At the r2SCAN+rVV10 level, orthorhombic LiAl2O2N in Pnnm, no. 58 shows a ρ of 2.93 g cm⁻³, an E_hull (compound itself excluded from the hull) of 33 meV/atom and a cohesive energy of the solid of 5.80 eV atom⁻¹. At the DFT-r2SCAN level, orthorhombic Ba4Cu5Ag in Amm2, no. 38 shows a calculated Eg of 0.00 eV. At the DFT-HSE06 level, Mg6GeSe8 in Fm-3m shows a calculated minimum direct band gap of 0.83 eV. According to DFT-r2SCAN, orthorhombic ZnAl2SiN4 in Pnma, no. 62 has a ρ of 4.02 g cm⁻³ and a cohesive energy of the solid of 5.34 eV atom⁻¹. At the DFT-r2SCAN level, tetragonal LaNdWO6 in I4_1cd, no. 110 (remark: 4f moments left out) shows a magnetic moment of 0.00 Bohr magnetons per atom. According to DFT-r2SCAN, hexagonal ScRh3Ge2 in P6_3/mmc, no. 194 has a calculated Eg of 0.00 eV. According to DFT-r2SCAN, Ta2AlC MAX phase in P63/mmc has a calculated Eg of 0.00 eV. In experiments on it, the band gap is 0 eV (211 MAX phase, a metal, no gap). According to r2SCAN+U, tetragonal Pb2MnO4 in P4_2/mbc, no. 135 has a maximum local magnetic moment of 2.66 Bohr magnetons, a magnetization of 0.00 T and an energy of the lowest non-ferromagnetic order relative to the ferromagnetic state of -2 meV per magnetic atom. At the HSEsol level, Cs20As4PoS15F8 in Cm shows a calculated band gap with SOC of 2.21 eV and a ρ of 3.69 g cm⁻³. According to DFT-r2SCAN, monoclinic Sn3Ta7O20 in Cc, no. 9 (remark: the magnetic order is undecided) has a maximum local magnetic moment of 0.19 Bohr magnetons, a magnetization of 0.03 T and an absolute value of the spin polarization at EF of 49 %. According to r2SCAN+rVV10, Mg4TeSe3 in R-3m has a volume per atom of 21.7 Å³/atom. At the DFT-r2SCAN level, an orthorhombic Rb2Pd3Se4(001) slab in Fmmm, no. 69 shows a VBM depth below vacuum of 3.71 eV. According to DFT-r2SCAN, monoclinic CuCd2GaS4 in P2, no. 3 has a magnetic moment of 0.00 Bohr magnetons per atom. At the DFT-r2SCAN level, trigonal Li2Sc2Hf5N8 in P-3m1, no. 164 shows a shear elastic modulus of 166 GPa and a Young's modulus of 393 GPa. According to RPBE, a cubic Ni4N(211) slab in Pm-3m, no. 221 has a specific surface energy of 1.46 J m-2. According to DFT-r2SCAN, triclinic RbHg4In2Ga3Se6S6 in P1, no. 1 has a ΔEf of -0.65 eV atom⁻¹.